Formula	Symmetry	System	Method	Remark	Surface energy per unit area [J/m2]
In₇Te₁₀ (022̄1)	R32	-	r2SCAN+rVV10	-	0.40
NaLuSiO₄ (001)	Pnma	-	r²SCAN	may be polar	1.41
CuHgSeBr (011)	Pmma	-	r2SCAN+rVV10	-	0.32
Zr₃Al₆Ge (021)	Cmmm	-	r²SCAN	-	1.52
Sc₂ZrRe₃Os₂ (404̄1)	R3̄m	-	r²SCAN	-	2.70
Y3BiO3	C2/m	(10-2) surface	GGA-PBEsol	-	0.80
CsGaOF2	Pbcm	(010) surface	r²SCAN	-	0.17
Co₄Ge (011̄5)	R3̄m	-	r²SCAN	-	1.76
Ba₂PbTiO₆ (100)	Fm3̄m	-	r²SCAN	-	1.02
Mg13Zn13In2Te14Se14	R3	(2-1-13) surface	r²SCAN	-	0.53
NiAs-type titanium arsenide (202̄1)	-	-	r²SCAN	-	1.45
MnSn₃O₈ (120)	Pmmm	-	r2SCAN+rVV10	may be polar	1.85
radium carbonate (101)	Pmmn	-	r2SCAN+rVV10	-	0.57
Al₂TeO₆ (011̄1)	P321	-	r²SCAN	may be polar	1.46
MoAlSi	I4mm	(103) surface	r²SCAN	-	1.97
BeGeAs₂ (010)	Pca2₁	-	r²SCAN	-	0.83
β-zinc pyrovanadate (021)	C2/m	-	r²SCAN	-	0.55
AgAuTe₄ (112̄)	P2/c	-	r2SCAN+rVV10	-	0.38
Al₃AsP₂ (110)	Cmc2₁	-	r2SCAN+rVV10	-	0.99
Pd₃B (001)	P2₁/c	-	r²SCAN	-	1.37
Mn3Ir	P63/mmc	(20-21) surface	r²SCAN	-	1.95
KNa₂Sb (111)	Fm3̄m	-	r2SCAN+rVV10	-	0.40
NaSiSe2	P2/m	(100) surface	r2SCAN+rVV10	-	0.30
NaCa₁₂BiSn₄Te₁₈ (110)	P4/mmm	-	r²SCAN	-	0.30